Computed values

TASK run on nitrogen-vacancy–oxygen complex near the interface of Al2O3-capped GaN(0001), N-face GaN(000-1)/Al2O3, interface no. 2, 0.9 Å on the GaN side (remark: one site in one model; shallow levels aren't counted) finished: lowest-energy charge state over the entire GaN bandgap = 1 e
DFT-r2SCAN run on N vacancy near the heterointerface of Al0.25Ga0.75N grown pseudomorphically on GaN(0001), 1.0 Å into the Al0.25Ga0.75N from interface 1, the Ga face, (0001), of GaN against Al0.25Ga0.75N (remark: one site in one model; shallow levels aren't counted) finished: lowest-energy charge state over the entire GaN bandgap = 1 e